Calculations on RbBaPS4 (space group Pnma) with r2SCAN yield a calculated density of 3.17 g/cm^3, a decomposition energy (negative if stable) of -33 meV/atom and a crystal binding energy relative to isolated atoms of 3.98 eV atom⁻¹. With r2SCAN, we obtain for Ba2MgAs2 (space group Ibam, No. 72) a V/N of 32.1 Å^3/atom. Calculations on Sc3Se (space group Cmcm) with r2SCAN+rVV10 yield a particle elongation (Gibbs–Wulff construction) of 1.05, a flatness of the equilibrium crystal shape of 1.147, a fraction of the Wulff shape covered by the predominant {hkl} family of 26 %, a weighted surface energy γ̄ (Wulff shape) of 1.27 J m⁻², an energy of formation for a particle 5 nanometres in size of -0.704 eV atom⁻¹ and a sphericity of the equilibrium crystal shape of 0.95. Calculations on a (001) slab of KNd2NbO6 (space group C2/m, No. 12) (another cut) with r2SCAN (remark: may be polar) yield a surface energy of 1.50 J m⁻². With r2SCAN, we obtain for ThTaC2 (space group Pnma, No. 62) (remark: −2.44 eV on another face) a r2SCAN-calculated adsorption energy E_ads for CO of -3.607 eV. With r2SCAN+rVV10, we obtain for the neutral point defect Vac_Cd in ordered Mg0.8Cd0.2Se (space group P3m1, No. 156) (Cd-rich) a ΔE_f of 3.81 eV. With r2SCAN, we obtain for MnIr3 (space group P63/mmc) a √⟨v_F²⟩ of 2.33 10⁵ m/s, an a-axis plasma energy ħω_p of 2.74 eV, a plasma frequency along the b axis of 2.74 eV and a plasma frequency ω_p along c of 3.75 eV. Calculations on a (100) slab of Mg8Be7GeTe16 (space group I-4, No. 82) with r2SCAN yield a surface energy of 0.33 J m⁻². With RPBE, we obtain for a (010) slab of Fe6GaAl5 (space group C2/m, No. 12) (slab: large) a H adsorption energy (RPBE) of -0.293 eV. With r2SCAN, we obtain for W2Al (space group P-3m1, No. 164) a calculated density of 14.10 g/cm^3, a decomposition energy (negative if stable) of 74 meV/atom, a crystal binding energy relative to isolated atoms of 6.54 eV atom⁻¹ and a N(E_F) of 0.49 per eV per atom. Calculations on double perovskite barium zinc tungstate with HSE06 yield a computed band gap of 4.59 eV. With r2SCAN+U, we obtain for Ni8ScB15O32 (space group P1, No. 1) a calculated density of 4.44 g/cm^3 and a decomposition energy (negative if stable) of 68 meV/atom. With HSE06, we obtain for Sr2SnSe4 (space group Ama2, No. 40) a computed lowest direct bandgap of 2.90 eV. With G0W0 from r2SCAN (with r2SCAN's spin-orbit coupling added), we obtain for SrSnS3 (space group Pnma, No. 62) a computed smallest direct gap from G0W0 with spin-orbit coupling of 2.13 eV and a computed energy difference between the lowest direct and fundamental quasiparticle gaps (G₀W₀ including spin–orbit coupling) of 0.30 eV. Calculations on a (001) slab of MnFe2Ge3 (space group Cmmm, No. 65) with r2SCAN yield a workfunction of 5.00 eV. With r2SCAN+rVV10, we obtain for NiGa11Se30 (space group P1) a shear modulus of elasticity of 15 GPa and a Young's modulus (Y) of 36 GPa. Calculations on LaCO (space group C2/m, No. 12) with r2SCAN+rVV10 yield a computed lowest direct bandgap of 3.29 eV. With r2SCAN, we obtain for La4NiSi5O18 (space group Pm) a shear modulus of elasticity of 28 GPa and a Young's modulus (Y) of 72 GPa. Calculations on CsTlO (space group C2/m) (gap: HSE06, wavelength: 589, thickness: 500) with r2SCAN with independent particles and HSE06's gap, where absorption reaches 1 per μm (remark: by direct transitions alone, 0.42 eV above the indirect gap) yield a threshold energy hν for an absorption coefficient of 1 per micron of 2.61 eV. Calculations on Ti2NbBi (space group P42/mmc, No. 131) with PBEsol yield a magnetic moment per atom of 0.00 Bohr magnetons per atom. Calculations on the point defect N_i in MnFeCo6 (space group Amm2, No. 38) with r2SCAN yield a binding energy of an extra nitrogen atom to the host lattice of -0.79 eV, a change in cell volume induced by one extra nitrogen atom of 6.8 Å³ and a ΔM_tot of the cell on adding one N atom of -1.02 Bohr magnetons. With r2SCAN, we obtain for Tb16IrP15 (space group Im-3m, No. 229) (remark: 4f levels left out) a computed band gap of 0.18 eV. Calculations on a (011) slab of Nd2Ni2Al (space group Immm, No. 71) (no spin) with r2SCAN yield a surface energy of 1.09 J m⁻². Calculations on the (001) surface of C6H8N4S (space group P21/c) with r2SCAN+rVV10 yield a surface energy of 0.14 J m⁻².